DFT results

## CoCu2 [P2/m]
HSEsol results
electronic density of states near the Fermi level (within about 0.2 eV): 0.224 states/eV per atom
degree of spin polarisation around EF: -8.99 %
maximum local spin moment: 2.205 Bohr magnetons

## Ti5Ru4Rh [P4/mmm], (101) surface, 12.0 Å film
GGA-PBEsol results
electronic density of states near the Fermi level (within about 0.2 eV): 0.712 states/eV per atom

## TiIrAl2 [I-4m2], (100) surface, 7.8 Å film
r²SCAN results
electronic density of states near the Fermi level (within about 0.2 eV): 0.450 states/eV per atom

## Y3PdAl5 [P-62m]
r²SCAN results
electronic density of states near the Fermi level (within about 0.2 eV): 0.291 states/eV per atom

## BaMg2Ag4Zn(11-20) slab [R-3m], 11.5 Å thick film
optB88-vdW results
electronic density of states near the Fermi level (within about 0.2 eV): 0.483 states/eV per atom

## Si4C [R-3m], (11-20) surface, 3.5 Å film
HSE06 results
remark: doubtful
electronic density of states near the Fermi level (within about 0.2 eV): 0.165 states/eV per atom

## elemental iron (Fe) [Fm-3m]
optB86b-vdW+SOC results
remark: doubtful
electronic density of states near the Fermi level (within about 0.2 eV): 1.632 states/eV per atom
maximum local spin moment: 0.024 Bohr magnetons
measured: Fe (γ, Fm-3m): ordered moment = 0.7 μB (for Fe, neutron diffraction)

## PtPdTe4(110) slab [C2/m], 4.0 Å thick film
HISS results
electronic density of states near the Fermi level (within about 0.2 eV): 0.533 states/eV per atom

## Ti5WZn2(100) slab [I4/mmm], 9.0 Å thick film
r²SCAN results
electronic density of states near the Fermi level (within about 0.2 eV): 1.393 states/eV per atom

## CuAuSn [F-43m]
TM results
electronic density of states near the Fermi level (within about 0.2 eV): 0.347 states/eV per atom
average vF: 11.95 10⁵ m/s

## W2RuPt(100) slab [I4/mmm], 5.8 Å thick film
r2SCAN+SOC results
electronic density of states near the Fermi level (within about 0.2 eV): 0.940 states/eV per atom

## La3Rh2In3(10-10) slab [P-62m], 19.8 Å thick film
SCAN+rVV10 results
electronic density of states near the Fermi level (within about 0.2 eV): 0.634 states/eV per atom

## ScZr2Fe(100) slab [Pnma], 9.4 Å thick film
HSE06 results
electronic density of states near the Fermi level (within about 0.2 eV): 0.734 states/eV per atom

## Hf3Ti2In3 [P63/mcm], (11-20) surface, 8.2 Å film
GGA-PBEsol results
electronic density of states near the Fermi level (within about 0.2 eV): 1.467 states/eV per atom

## Li2IrSi3(10-10) slab [P63/mmc], 12.9 Å thick film
HSE12 results
electronic density of states near the Fermi level (within about 0.2 eV): 0.148 states/eV per atom

## SmAuBi2 [P4/nmm]
mTASK results
electronic density of states near the Fermi level (within about 0.2 eV): 1.148 states/eV per atom
degree of spin polarisation around EF: 60.53 %
maximum local spin moment: 5.458 Bohr magnetons

## W7Ni6(10-11) slab [R-3m], 12.2 Å thick film
HSE06 results
electronic density of states near the Fermi level (within about 0.2 eV): 0.586 states/eV per atom

## MgHf2Ir3 [P4/mmm], (101) surface, 9.0 Å film
LDA results
electronic density of states near the Fermi level (within about 0.2 eV): 0.505 states/eV per atom

## Fe4Co [Fmmm]
GGA-PBEsol results
remark: doubtful: two programs disagree under PBEsol
electronic density of states near the Fermi level (within about 0.2 eV): 0.985 states/eV per atom

## ScAl2(10-10) slab [P63/mmc], 4.6 Å thick film
LDA results
electronic density of states near the Fermi level (within about 0.2 eV): 0.600 states/eV per atom

## hafnium digermanide (HfGe2), (100) surface slab, ≈8 Å thick, Ge → Si substitution at the outermost Ge sites
optB88-vdW results
electronic density of states near the Fermi level (within about 0.2 eV): 0.704 states/eV per atom

## TaIr8 [I4/mmm]
r²SCAN results
electronic density of states near the Fermi level (within about 0.2 eV): 0.848 states/eV per atom

## YNiP2(100) slab [I-4m2], 3.8 Å thick film
r2SCAN+rVV10 results
electronic density of states near the Fermi level (within about 0.2 eV): 0.422 states/eV per atom

## YNiZnSi2 [I-4m2]
GGA-PBEsol results
electronic density of states near the Fermi level (within about 0.2 eV): 0.223 states/eV per atom